Calculated properties

[optB88-vdW//r²SCAN+rVV10] non-crystalline HfO₂ with 6.7 surface OH groups per square nanometer, reaction O-[C4H12NSi]* + HfCl4 → O-HfCl3* + [C4H12NSi]Cl at a full inhibitor layer of bis(dimethylamino)dimethylsilane (bound by SiMe2(NMe2)2 + H* → SiC4H12N* + C2H7N; 1.7 per nm²), A = 1.19 nm² per cell (remark: not checked against measurements; one patch of a glass that a learned potential made): reaction energy with the products still adsorbed, referenced to the separated reactants = -0.36 eV, reaction energy from the separated reactants to the separated products = 0.29 eV
[RPBE//r²SCAN+rVV10] α-cristobalite SiO2(101) with 4.9 single silanols per nm², reaction O-Sn(NMe2)3* + O → O-Sn(NMe2)2(NMeCH2)* + OH (hydrogen abstraction by a radical; following O-H* + Sn(NMe2)4 → O-Sn(NMe2)3* + HNMe2; the grafted Sn is bonded to one O of the surface), 1.63 nm² cell (remark: not checked against measurements; other bonds change too): reaction energy from separated reactants to separated products = -1.20 eV
[RPBE//rev-vdW-DF2] reaction Mo(N(CH3)2)2* + O* → Mo(CH3NCH2)(N(CH3)2)* + OH* on Mo(111) (remark: this method puts whole depositions too far uphill): reaction energy for separately adsorbed reactants and products = 0.41 eV
[optB88-vdW//r²SCAN+rVV10] clean (0001) facet of Ru, reaction EtOH → C2H5O* + H* (by C-H scission; EtOH = ethanol), A = 1.01 nm² per cell (remark: not checked against measurements): reaction energy with the products still adsorbed, referenced to the separated reactants = -0.89 eV
[RPBE//r²SCAN+rVV10] clean silicon (001) 2×1 surface with SB steps of the rebonded type, reaction PH3(g) → PH2* + H* (dissociative adsorption) at two neighbouring rebonded atoms at a step's foot (bare Si and bare Si), A = 4.73 nm² per surface cell (remark: not checked against measurements; a structure isn't fully relaxed; its electronic state is in doubt; other bonds change too; the steps were kept buckled, though a level form with spins is lower in some methods): reaction energy relative to the separated reactants = -1.91 eV
[r²SCAN+rVV10] amorphous SiBCN with 8 at.% H (Si₂₈B₂₄N₅₄C₈H₁₀ model), reaction Si-C + HF → Si-F + H-C of one molecule with one Si-C bond, attack on Si bonded to 3 N and 1 C, at one 1.82 Å bond chosen for a low-energy TS, the leaving C linked to 1 B and 2 Si with angles of 106° and 133° to that bond (remark: this method missed its lab check on reaction energies; the glass is a bond-switching model; other bonds change too; this glass's gap and easiest reactions may be those of defects; the attacked bond doesn't fully break; counted from a lower form of the glass): reaction energy relative to the gas-phase molecule and the pristine glass (negative = exothermic) = -1.55 eV
[rev-vdW-DF2//r²SCAN+rVV10] non-crystalline Si₃N₄ with areal densities of 4.3 F and 4.3 NH per square nanometre, reaction Ru(tmm)(CO)3 → RuC7H6O3* (in which the surface's Si-N bond parts; Ru(tmm)(CO)3 = tricarbonyl(trimethylenemethane)ruthenium), A = 1.16 nm² per cell (remark: not checked against measurements; its edge-sharing tetrahedra may be unusually reactive; one patch of a glass that a learned potential made; the slab has a lower form): reaction energy with the products still adsorbed, referenced to the separated reactants = -0.05 eV
[RPBE//rev-vdW-DF2] decomposition of surface-bound CH₃CH to surface-bound CH₂CH and hydrogen adatom on Ir(211) (remark: not checked against measurements): reaction energy for separately adsorbed reactants and products = -0.41 eV
[r²SCAN+rVV10] W(110) with a terrace F coverage of 3.5 nm⁻², etch step *WF2 + *F → WF3(g) (the W is an adatom, and takes F from the terrace), surface area of 1.13 nm² per cell (remark: not checked against measurements; the open-shell product is less sure): energy of reaction with the products at infinite separation = 5.74 eV, desorption energy of the product molecule = 4.72 eV, negative of the adsorption energy of the gaseous product in its most stable adsorbed form found = 5.60 eV
[r²SCAN+rVV10] clean (111) facet of Cu, reaction Ru(EtCp)2 → C14H17Ru* + H* (by C-H scission; Ru(EtCp)2 = bis(ethylcyclopentadienyl)ruthenium) at a full inhibitor layer of hexafluoroacetylacetone (enol) (bound by Hhfac → C5HO2F6* + ½ H2; 2.7 per nm²), less one molecule per cell,, A = 1.48 nm² per cell (remark: not checked against measurements; the inhibitors move aside, over an unknown barrier): reaction energy with the products still adsorbed, referenced to the separated reactants = -0.91 eV
[r²SCAN+rVV10//rev-vdW-DF2] reaction SiHF₃(a) → SiF₃(a) + H(a) on PtSi(011), Si termination, b < a < c axis convention (remark: not checked against measurements): reaction energy for separately adsorbed reactants and products = -1.47 eV
[optB88-vdW//rev-vdW-DF2] reaction H2* + Cl* → HCl* + H* on Mo/N-terminated β-Mo2N(001) (remark: not checked against measurements): reaction energy for separately adsorbed reactants and products = 1.70 eV
[RPBE//rev-vdW-DF2] reaction NiCl₂* + SiI₃* → NiCl* + SiClI₃* on the Ni/Si-terminated NiSi(111) surface (remark: this method puts whole depositions too far uphill): reaction energy for separately adsorbed reactants and products = 0.59 eV
[optB88-vdW//rev-vdW-DF2] elementary step SiH₂CH₃* → CH₃* + SiH₂* over the Si termination of hexagonal MoSi₂(10-11) (remark: not checked against measurements): reaction energy for separately adsorbed reactants and products = -0.04 eV
[optB88-vdW//r²SCAN+rVV10] non-crystalline TiO₂ with 4.1 surface OH groups per square nanometer, reaction [C4H11O3P]* + Ru(tmm)(CO)3 → [C4H11O3P]Ru(tmm)(CO)2* + CO (Ru(tmm)(CO)3 = tricarbonyl(trimethylenemethane)ruthenium) at a full inhibitor layer of butylphosphonic acid (bound by BuPO3H2 + OH* → PC4H10O3* + H2O; 3.4 per nm²), A = 1.46 nm² per cell (remark: not checked against measurements; one patch of a glass that a learned potential made; the separated products may be too high): reaction energy from the separated reactants to the separated products = 0.62 eV
[rev-vdW-DF2 on r²SCAN+rVV10 geometries] amorphous BN with sp² bonding, reaction B-N + NH3 → B-NH2 + H-N of one molecule with one B-N bond, one bond chosen for a low-lying TS, d(B–N) = 1.48 Å, ∠B–N–B = 102° and 143° from this bond, 3 N on the attacked B, 3 B on the leaving N (remark: the same calculation in r2SCAN+rVV10 missed its lab check on reaction energies; the glass is a bond-switching model; other bonds change too): reaction energy relative to the gas-phase molecule and the pristine glass (negative = exothermic) = -2.49 eV